At the SOGGA level, tetragonal ZnPtTi (space group P4mm) shows a formation energy per atom of -0.6 eV atom⁻¹. According to hybrid DFT (HSE06), NaO3At (space group R3c) has a formation energy per atom of -0.9 eV atom⁻¹. At the N12 level, Sr2ScBiO6 (space group R-3) (remark: doubtful: it includes the strain energy of another functional's geometry) shows a formation energy per atom of -2.4 eV atom⁻¹. According to hybrid DFT (HSE06), rhombohedral Zn<sub>4</sub>CdS<sub>5</sub> (space group R3m) has a formation energy per atom of -0.9 eV atom⁻¹. At the hybrid DFT (HSE06) level, tetragonal InAg<sub>2</sub>Zr (space group P4mm) shows a formation energy per atom of -0.1 eV atom⁻¹. According to DFT-PBEsol, Fr3OBr (space group P63/mmc) has a formation energy per atom of -1.3 eV atom⁻¹. At the PET-OMat-S (machine-learned potential) level, trigonal BiMgKBr<sub>6</sub> (space group P312) shows a formation energy per atom of -1.4 eV atom⁻¹. According to SCAN+rVV10, rhombohedral Ge<sub>2</sub>Si<sub>3</sub>C<sub>2</sub> (space group R3m) (remark: doubtful: it includes the strain energy of another functional's geometry) has a formation energy per atom of 0.4 eV atom⁻¹. According to hybrid DFT (HSE06), Ta2WNb2 (space group I4mm) (remark: doubtful: it includes the strain energy of another functional's geometry) has a formation energy per atom of 0.0 eV atom⁻¹. At the DFT-PBEsol level, cubic InCo<sub>2</sub>Sc (space group Fm-3m) shows a formation energy per atom of -0.3 eV atom⁻¹. At the MACE-MPA-0 (machine-learned potential) level, La2Zn2I (space group P-6m2) shows a formation energy per atom of -0.7 eV atom⁻¹. According to hybrid DFT (HSE06), Li2Tl2STeSe2 (space group P1) has a formation energy per atom of -0.7 eV atom⁻¹. At the rVV10 level, trigonal Ti<sub>4</sub>CSb<sub>2</sub>P (space group P-3m1) shows a formation energy per atom of -0.7 eV atom⁻¹. According to DFT (r2SCAN), Mg2Cd2Te3S (space group Pm) has a formation energy per atom of -0.8 eV atom⁻¹. At the optB88-vdW level, rhombohedral CaBa<sub>4</sub>Se<sub>5</sub> (space group R-3m) shows a formation energy per atom of -2.2 eV atom⁻¹. At the optB88-vdW level, NbMo (space group Imma) (remark: doubtful: it includes the strain energy of another functional's geometry) shows a formation energy per atom of -0.1 eV atom⁻¹. According to DFT (LDA), rhombohedral IrZnF<sub>6</sub> (space group R-3) (remark: doubtful: it includes the strain energy of another functional's geometry) has a formation energy per atom of -1.9 eV atom⁻¹. At the r2SCAN+D3(BJ)-ATM level, orthorhombic Cd<sub>3</sub>BeSe<sub>2</sub>Te<sub>2</sub> (space group Fmm2) shows a formation energy per atom of -0.6 eV atom⁻¹. According to hybrid DFT (HSE06), tetragonal ZnPtTi<sub>4</sub> (space group P4/mmm) (remark: doubtful: it includes the strain energy of another functional's geometry) has a formation energy per atom of -0.5 eV atom⁻¹. At the SCAN level, trigonal ScCsSe<sub>2</sub> (space group P-3m1) (remark: doubtful: it includes the strain energy of another functional's geometry) shows a formation energy per atom of -1.8 eV atom⁻¹. At the RPA@r2SCAN level, rhombohedral ZnGeN<sub>2</sub> (space group R-3m) shows a formation energy per atom of 0.1 eV atom⁻¹. According to revTPSS, tetragonal ZnCaPN (space group P4/nmm) has a formation energy per atom of -0.6 eV atom⁻¹. According to DFT (r2SCAN), monoclinic BiY<sub>2</sub>SbTe<sub>6</sub> (space group Pm) has a formation energy per atom of -0.9 eV atom⁻¹. At the HSE06+D3(BJ) level, trigonal V<sub>2</sub>HfS<sub>4</sub>Se<sub>2</sub> (space group P-3m1) shows a formation energy per atom of -1.2 eV atom⁻¹. According to hybrid DFT (HSE06), tetragonal TaBiO<sub>4</sub> (space group I4<sub>1</sub>/a) has a formation energy per atom of -2.2 eV atom⁻¹. According to DFT (r2SCAN), orthorhombic Zn<sub>5</sub>SeTe<sub>4</sub> (space group Imm2) has a formation energy per atom of -0.6 eV atom⁻¹. According to OFR2, trigonal Au<sub>2</sub>Pt<sub>2</sub>Mo (space group P-3m1) has a formation energy per atom of -0.1 eV atom⁻¹. At the DFT (r2SCAN) level, orthorhombic Ag<sub>2</sub>W<sub>2</sub>NbTa<sub>3</sub> (space group Pmm2) shows a formation energy per atom of 0.2 eV atom⁻¹. According to DFT-PBEsol, KLiTe (space group P-6m2) has a formation energy per atom of -1.0 eV atom⁻¹. At the MACE-MPA-0+D3(BJ) (machine-learned potential) level, monoclinic CdCaSrTeO<sub>6</sub> (space group Cm) shows a formation energy per atom of -2.2 eV atom⁻¹. According to DFT-PBEsol, tetragonal GaAg<sub>3</sub>Ba (space group I4mm) has a formation energy per atom of -0.2 eV atom⁻¹. According to DFT (r2SCAN), ScMoFe4 (space group F-43m) (remark: doubtful) has a formation energy per atom of 0.1 eV atom⁻¹.